First-principles data

Q: What does PET-OMAD-S+D3(BJ) (machine-learned potential) give for ZrGeSiN4 (space group Pm)?
A: The energy of formation is -0.9 eV/atom.

Task: estimate the revPBE result for SiC (space group P63/mmc) (remark: doubtful: it includes the strain energy of another functional's geometry).
Answer: energy of formation 0.5 eV/atom
In the lab, SiC (phase not stated) shows a formation enthalpy of -65.3 kJ/mol, or -0.338 eV/atom (298 K, marked uncertain).

Task: estimate the PBE result for PrFe₄Si₂ (space group Pnma, no. 62).
Answer: energy of formation -0.2 eV/atom

Q: What does r²SCAN+rVV10 give for Cr₃Fe₃Sn₂ (space group Amm2, no. 38) (remark: doubtful: it includes the strain energy of another functional's geometry)?
A: The energy of formation is 0.3 eV/atom.

Task: estimate the PBE result for Al₂O₃ (space group R3̄m, no. 166).
Answer: energy of formation -2.4 eV/atom
Measurements on Al2O3 (α, R-3c) find a formation enthalpy of -1675.7 kJ/mol.

Task: estimate the PBEsol+D3(BJ) result for Sb4AlGaN3P3 (space group P3m1) (remark: doubtful: it includes the strain energy of another functional's geometry).
Answer: energy of formation 0.2 eV/atom

Task: estimate the r²SCAN result for LiReO4 (space group Fd-3m).
Answer: energy of formation -1.9 eV/atom
In experiments on LiReO4 (phase not stated), the formation enthalpy is -1060.4 kJ/mol (298.15 K).

Q: What does PBEsol give for NiAs-type CuSn (space group P63/mmc)?
A: The energy of formation is -0.1 eV/atom.